Calculations on ordered Ge0.25Si0.75 (P3m1) ((0001)-plane biaxial strain: -1.2%) with DFT (PBEsol) yield a lowest ω_opt(Γ) (< 0 if imaginary) of 79.83 cm-1. With PET-OMAD-S (machine-learned potential), we obtain for GaSc4N5 (R-3m) a lowest ω_opt(Γ) (< 0 if imaginary) of 97.34 cm-1. Calculations on MoAl2 (P4/mmm) ((001)-plane biaxial strain: -0.75%) with DFT (PBE) yield a lowest ω_opt(Γ) (< 0 if imaginary) of 153.5 cm-1. With PET-MAD-S 1.6 (machine-learned potential), we obtain for TiCu (P4/nmm) ((001)-plane biaxial strain: -1.5%) a lowest ω_opt(Γ) (< 0 if imaginary) of 182.3 cm-1. With DFT (PBE), we obtain for ordered ZnS0.5Se0.5 (P-4m2) a lowest ω_opt(Γ) (< 0 if imaginary) of 79.31 cm-1, a mean clamped-ion dielectric constant of 6.612 and a n_∞ (orientational average) of 2.571. With MACE-MPA-0 (machine-learned potential), we obtain for Zn4SnSe5 (R-3m) a lowest ω_opt(Γ) (< 0 if imaginary) of -26.72 cm-1. Calculations on Al4P3As (Pm) with DFT (PBEsol) yield a lowest ω_opt(Γ) (< 0 if imaginary) of 79.86 cm-1, a mean clamped-ion dielectric constant of 8.714 and a n_∞ (orientational average) of 2.952. Calculations on PtS (P42/mmc) (+2% biaxial strain in the (001) plane) with SevenNet-0 (machine-learned potential) yield a lowest ω_opt(Γ) (< 0 if imaginary) of 71.91 cm-1. With DFT (PBEsol), we obtain for alpha-WO3 (P4/nmm) (remark: doubtful) a lowest ω_opt(Γ) (< 0 if imaginary) of -187.3 cm-1. With DFT (PBEsol), we obtain for CdSnPSb (R3m) a lowest ω_opt(Γ) (< 0 if imaginary) of 40.32 cm-1. With SevenNet-l3i5 (machine-learned potential), we obtain for Ge7C (R3) a lowest ω_opt(Γ) (< 0 if imaginary) of 62.77 cm-1. With DFT (PBEsol), we obtain for WRh (P-6m2) a lowest ω_opt(Γ) (< 0 if imaginary) of 143.5 cm-1. Calculations on ordered GaP0.5Sb0.5 (R-3m) (in the unit cell of In2PSb) with DFT-LDA yield a lowest ω_opt(Γ) (< 0 if imaginary) of -31.43 cm-1. Calculations on Li7TaSe6 (R3) with MACE-MPA-0 (machine-learned potential) yield a lowest ω_opt(Γ) (< 0 if imaginary) of 55.31 cm-1. Calculations on SiO2 (P6222) with non-SCC DFTB (tight binding) yield a lowest ω_opt(Γ) (< 0 if imaginary) of -52.46 cm-1. Calculations on a 2D sheet of PbO (uniaxial strain of +0.5% parallel to the shortest primitive vector) with DFT (PBEsol) yield a lowest ω_opt(Γ) (< 0 if imaginary) of 54.27 cm-1. Calculations on ordered Sn0.5Si0.5Sb (R3m) with DFT-LDA (remark: doubtful: differences from other cells or methods may come from unequal k-meshes, smearings or other settings) yield a lowest ω_opt(Γ) (< 0 if imaginary) of 36.94 cm-1. Calculations on ordered GeS1.5Se0.5 (P3m1) (in the unit cell of Sn2S3Se) with MACE-MPA-0+D3(BJ) (machine-learned potential) yield a lowest ω_opt(Γ) (< 0 if imaginary) of 18.53 cm-1. Calculations on AlWCo6 (P4/mmm) with PET-OMat-S (machine-learned potential) yield a lowest ω_opt(Γ) (< 0 if imaginary) of 142.7 cm-1. Calculations on InBPAs (P3m1) with DFT (PBEsol) yield a lowest ω_opt(Γ) (< 0 if imaginary) of 61.76 cm-1. Calculations on In6PAs5 (P3m1) (-2.4% biaxial strain in the (0001) plane) with PET-OMAD-S (machine-learned potential) yield a lowest ω_opt(Γ) (< 0 if imaginary) of 26.87 cm-1. With PET-OMAD-S (machine-learned potential), we obtain for Mo2HfCN2 (P3m1) a lowest ω_opt(Γ) (< 0 if imaginary) of 102.2 cm-1. With DFT-LDA, we obtain for MnCo2 (P-3m1) (7.5 GPa) a lowest ω_opt(Γ) (< 0 if imaginary) of 138.7 cm-1. With PET-MAD-S 1.6 (machine-learned potential), we obtain for Pb2ZnTe3 (I4/mmm) a lowest ω_opt(Γ) (< 0 if imaginary) of -108.2 cm-1.